First-principles data

low-density a-InGaZnO$_4$ (ρ = 4.75 g/cm³), O atom (neighbours Zn at 1.85 Å (which has 3 O), Ga at 1.90 Å (4 O), In at 2.12 Å (3 O); 2.68 Å from the defect) at an O vacancy (charge 0; the missing O was bonded to 2 In and 1 Zn; nearest metals In at 2.1 Å, In at 2.2 Å, Zn at 2.5 Å, Zn at 2.8 Å and Zn at 3.6 Å), broadening of 1 eV, energy axis shifted so the ZnO peak matches experiment / r²SCAN with a full core hole (remark: such values missed their lab check; a learned potential made the glass) / O K-edge XANES onset energy at σ = 0.25 Mb: 531.47 eV / intensity-weighted mean energy of the O K-edge absorption (528–548 eV): 538.51 eV / position of the 1st of 4 absorption peaks at the O K edge: 534.9 eV / position of the 2nd of 4 oxygen K-edge absorption peaks: 538.2 eV / O K-edge absorption peak energy (3rd of 4 peaks): 541.5 eV / O K-edge XANES peak energy (peak 4 of 4): 545.4 eV